Mn5VCl12 in C2/m | r²SCAN+U+rVV10 | average Bader volume per Mn atom 11.2 Å3 | average Bader volume per V atom 11.3 Å3 | average Bader volume per Cl atom 28.3 Å3
HgCd2 in I4/mmm | r²SCAN | average Bader volume per Hg atom 25.9 Å3 | average Bader volume per Cd atom 21.3 Å3
RbUBS4 in P21/m | r²SCAN | average Bader volume per Rb atom 28.3 Å3 | average Bader volume per U atom 19.3 Å3 | average Bader volume per B atom 3.8 Å3 | average Bader volume per S atom 28.2 Å3
KLuPo2 in P63/mmc | r²SCAN+rVV10 | average Bader volume per K atom 23.2 Å3 | average Bader volume per Lu atom 16.9 Å3 | average Bader volume per Po atom 52.2 Å3
fibrous red phosphorus (P) | r²SCAN+rVV10 | average Bader volume per P atom 22.1 Å3
BaMg6Si2 in P4/mmm | r²SCAN | average Bader volume per Ba atom 27.1 Å3 | average Bader volume per Mg atom 17.4 Å3 | average Bader volume per Si atom 39.7 Å3
CuFe(PO4)2 in P21/m | r²SCAN+U | average Bader volume per Cu atom 10.2 Å3 | average Bader volume per Fe atom 8.0 Å3 | average Bader volume per P atom 2.8 Å3 | average Bader volume per O atom 14.9 Å3
AgHg2I5 in P1 | r²SCAN+rVV10 | average Bader volume per Ag atom 24.7 Å3 | average Bader volume per Hg atom 26.6 Å3 | average Bader volume per I atom 46.1 Å3
CuGa2Se3S in P1 | r²SCAN | average Bader volume per Cu atom 14.3 Å3 | average Bader volume per Ga atom 14.1 Å3 | average Bader volume per Se atom 29.5 Å3 | average Bader volume per S atom 26.8 Å3
La6CoIr2Pt in R3 | r²SCAN | average Bader volume per La atom 27.9 Å3 | average Bader volume per Co atom 26.4 Å3 | average Bader volume per Ir atom 34.2 Å3 | average Bader volume per Pt atom 34.0 Å3
dicesium lithium hexacyanochromate(III) in Fm-3m | r²SCAN | average Bader volume per Cs atom 42.4 Å3 | average Bader volume per Li atom 3.1 Å3 | average Bader volume per Cr atom 8.1 Å3 | average Bader volume per C atom 12.6 Å3 | average Bader volume per N atom 22.4 Å3
Sr2MgAg2 in C2/c | r²SCAN | average Bader volume per Sr atom 23.1 Å3 | average Bader volume per Mg atom 20.5 Å3 | average Bader volume per Ag atom 40.2 Å3
TmCoSi in Pnma | r²SCAN | average Bader volume per Tm atom 14.5 Å3 | average Bader volume per Co atom 15.2 Å3 | average Bader volume per Si atom 18.3 Å3
sodium ditungstate in Cmc21 | r²SCAN | average Bader volume per Na atom 8.4 Å3 | average Bader volume per W atom 8.9 Å3 | average Bader volume per O atom 14.7 Å3
ScPt2Al in Pmmm | r²SCAN | average Bader volume per Sc atom 10.2 Å3 | average Bader volume per Pt atom 24.1 Å3 | average Bader volume per Al atom 5.0 Å3
BaPd4Bi2 in I4/mcm | r²SCAN | average Bader volume per Ba atom 27.0 Å3 | average Bader volume per Pd atom 19.7 Å3 | average Bader volume per Bi atom 25.6 Å3